- Sr$_{3}$P$_{2}$S$_{8}$ [P$\bar{3}$m1, trigonal]: HSE06 under pressure (with r2SCAN+rVV10's cells and pressures) HSE06 minimum direct gap deformation potential dE_g^dir/d ln V 2.90 eV
- intermetallic SrHg$_{3}$ [P6$_{3}$/mmc, hexagonal]: r2SCAN E$_{f}$ -0.5 eV/atom